{"compound": "C19H52Br", "space_group": "Pmm2", "method": "r2SCAN meta-GGA", "lowest of the three principal plasma energies [eV]": 0.00, "intermediate principal plasma energy normalized to the largest": 0.39, "flat-surface absorptance averaged over the solar spectrum [%]": 74, "T_vis (daylight, 10 nm thick film) [%]": 99, "plasmonic quality factor −ε_1/ε_2 at 633 nm": 0.00, "reflectivity at 633 nm [%]": 28}
{"compound": "Nb3VO8", "space_group": "P-4m2", "system": "wavelength: 633, thickness: 10", "method": "r2SCAN meta-GGA", "lowest of the three principal plasma energies [eV]": 0.23, "intermediate principal plasma energy normalized to the largest": 1, "optical transmission window width above the lowest-energy plasmon [eV]": 0.00, "reflectivity at 633 nm [%]": 37, "plasmonic quality factor −ε_1/ε_2 at 633 nm": 0.00, "lightness index L*": 47}
{"compound": "Mo4C15O4N3Cl8", "space_group": "Amm2", "method": "r2SCAN meta-GGA", "lowest of the three principal plasma energies [eV]": 0.20, "intermediate principal plasma energy normalized to the largest": 0.30, "flat-surface absorptance averaged over the solar spectrum [%]": 60, "T_vis (daylight, 10 nm thick film) [%]": 87, "plasmonic quality factor −ε_1/ε_2 at 633 nm": 0.00, "reflectivity at 633 nm [%]": 37}
{"compound": "PdAlO2", "space_group": "R-3m", "method": "r2SCAN meta-GGA", "lowest of the three principal plasma energies [eV]": 1.07, "intermediate principal plasma energy normalized to the largest": 1, "flat-surface absorptance averaged over the solar spectrum [%]": 58, "T_vis (daylight, 200 nm thick film) [%]": 1, "plasmonic quality factor −ε_1/ε_2 at 555 nm": 0.00, "reflectivity at 555 nm [%]": 29}
{"compound": "ordered CaYTe0.5Se1.5", "space_group": "I4/mmm", "method": "r2SCAN meta-GGA", "lowest of the three principal plasma energies [eV]": 4.16, "intermediate principal plasma energy normalized to the largest": 1, "flat-surface absorptance averaged over the solar spectrum [%]": 56, "T_vis (daylight, 10 nm thick film) [%]": 90, "plasmonic quality factor −ε_1/ε_2 at 633 nm": 0.00, "reflectivity at 633 nm [%]": 16}
{"compound": "ZnSc8Hf6N15", "space_group": "C2/m", "method": "r2SCAN meta-GGA", "lowest of the three principal plasma energies [eV]": 4.65, "intermediate principal plasma energy normalized to the largest": 1, "flat-surface absorptance averaged over the solar spectrum [%]": 43, "T_vis (daylight, 10 nm thick film) [%]": 92, "plasmonic quality factor −ε_1/ε_2 at 633 nm": 0.91, "reflectivity at 633 nm [%]": 43}
{"compound": "U2Mo2C3", "space_group": "C2/m", "system": "wavelength: 633, thickness: 10", "method": "r2SCAN meta-GGA", "lowest of the three principal plasma energies [eV]": 1.76, "intermediate principal plasma energy normalized to the largest": 0.82, "reflectivity at 633 nm [%]": 53, "plasmonic quality factor −ε_1/ε_2 at 633 nm": 0.00, "lightness index L*": 76, "CIELAB a*": 1}
{"compound": "BiTiWO6", "space_group": "R3", "method": "r2SCAN meta-GGA", "lowest of the three principal plasma energies [eV]": 3.16, "intermediate principal plasma energy normalized to the largest": 0.87, "flat-surface absorptance averaged over the solar spectrum [%]": 71, "T_vis (daylight, 10 nm thick film) [%]": 94, "plasmonic quality factor −ε_1/ε_2 at 633 nm": 0.00, "reflectivity at 633 nm [%]": 6}